Computed values

[r2SCAN+rVV10//rev-vdW-DF2] reaction Rh(C2H4)2(acac)* → Rh(CH3C(O)CHC(CH2)O)(C2H4)2* + H* on Rh(111) precovered with 6.4 CH3 per nm², 1.57 nm² cell, acac: acetylacetonate (remark: the same calculation in rev-vdW-DF2 missed its lab check on clean surfaces' barriers; the barrier may be too high, as the path starts above the reactants' lowest state; any barrier to entering the layer is left out; the slab's lower magnetic state isn't used): transition-state energy referenced to the vapor-phase reactant = -0.32 eV
[optB88-vdW//rev-vdW-DF2] dissociation of adsorbed CH3CH(CH3)OH into adsorbed CH3CH(CH3)O and H on Cl-precovered Mo(110) (8.0 Cl atoms per nm²), supercell area of 1.12 nm² (remark: the same calculation in rev-vdW-DF2 missed its lab check on clean surfaces' barriers; any barrier to entering the layer is left out): transition-state energy referenced to the vapor-phase reactant = 0.18 eV
[r2SCAN+rVV10//rev-vdW-DF2] decomposition of HCHO* into CH2* and O* over Ru(0001) with MeCp preadsorbed at 1.9 × 10¹⁴ cm⁻², supercell area of 1.59 nm² (remark: the same calculation in rev-vdW-DF2 missed its lab check on clean surfaces' barriers; any barrier to entering the layer is left out): transition-state energy referenced to the vapor-phase reactant = -0.75 eV
[RPBE//rev-vdW-DF2] reaction Ir(EtCp)(cod)* → Ir(EtCp)* + cod* on Ir(111) precovered with 3.7 NH per nm², 1.61 nm² cell, cod: 1,5-cyclooctadiene (remark: the layer has a lower arrangement that the search missed; the search may have missed a lower arrangement of the layer; only an estimate, as no saddle converged; DFT didn't follow the whole path): transition-state energy referenced to the vapor-phase reactant = 3.61 eV
[optB88-vdW//rev-vdW-DF2] HCl* dissociation to Cl* + H* on Si-terminated CoSi2(111) at a preadsorbed N density of 5.4 nm⁻², supercell area of 1.12 nm² (remark: the same calculation in rev-vdW-DF2 missed its lab check on clean surfaces' barriers; the surface itself rearranges; counts from the reactant's rearranged layer; may include a further rebuilding of the surface; the layer is metastable): transition-state energy referenced to the vapor-phase reactant = -0.03 eV, difference in gas-referenced transition-state energy between the covered and clean surfaces (covered − clean) = -0.05 eV
[RPBE//rev-vdW-DF2] the reaction CH3CH(CH3)CH3* → CH3C(CH3)CH3* + H* on Al/Ru-terminated RuAl(110): transition-state energy referenced to the vapor-phase reactant = 1.36 eV